With DFT (r2SCAN), we obtain for Fe3NiIr4 (space group I4/mmm, No. 139) a sizes of spin moments (with spin-orbit coupling, Ni) of 0.85 μB.

Calculations on PuTc4As2 (space group Cmmm, No. 65) with DFT (r2SCAN) yield a sizes of spin moments (with spin-orbit coupling, Pu) of 4.78 μB.

With r2SCAN+U, we obtain for Ta3W(PO4)6 (space group R3, No. 146) a sizes of spin moments (with spin-orbit coupling, W) of 1.49 μB and a net spin moment (with spin-orbit coupling) of 2.96 μB per formula unit.

Calculations on NaCrPaS4 (space group Imma, No. 74) with DFT (r2SCAN) yield a sizes of spin moments (with spin-orbit coupling, Cr) of 3.14 μB, a sizes of spin moments (with spin-orbit coupling, Pa) of 0.44 μB and a net spin moment (with spin-orbit coupling) of 3.93 μB per formula unit.

With r2SCAN+U, we obtain for Cu3Fe4CmO12 (space group Im-3, No. 204) a sizes of spin moments (with spin-orbit coupling, Fe) of 3.90 μB and a sizes of spin moments (with spin-orbit coupling, Cm) of 6.39 μB.

With r2SCAN+U+rVV10, we obtain for Rb2WOCl5 (space group I4mm, No. 107) a sizes of spin moments (with spin-orbit coupling, W) of 0.32 μB.

Calculations on Fr2RbGdF6 (space group Fm-3m, No. 225) with DFT (r2SCAN) yield a sizes of spin moments (with spin-orbit coupling, Gd) of 6.80 μB and a net spin moment (with spin-orbit coupling) of 6.97 μB per formula unit.

With DFT (r2SCAN), we obtain for SrYb2O4 (space group Pnma, No. 62) a sizes of spin moments (with spin-orbit coupling, Yb) of 0.85 μB and a net spin moment (with spin-orbit coupling) of 1.83 μB per formula unit.

With DFT (r2SCAN), we obtain for Rh2Pd5Pt5 (space group C2/m, No. 12) a sizes of spin moments (with spin-orbit coupling, Rh) of 1.10 μB and a net spin moment (with spin-orbit coupling) of 5.29 μB per formula unit.

With DFT (r2SCAN), we obtain for Ni4Pt4Ga (space group I4/mmm) a sizes of spin moments (with spin-orbit coupling, Ni) of 0.78 μB, a sizes of spin moments (with spin-orbit coupling, Pt) of 0.21 μB and a net spin moment (with spin-orbit coupling) of 3.62 μB per formula unit.

Calculations on NiAuF (space group Pmn21) with DFT (r2SCAN) yield a sizes of spin moments (with spin-orbit coupling, Ni) of 1.38 μB.

With DFT (r2SCAN), we obtain for Ba2RuOsO6 (space group R-3m, No. 166) a sizes of spin moments (with spin-orbit coupling, Ru) of 0.15 μB and a sizes of spin moments (with spin-orbit coupling, Os) of 0.82 μB.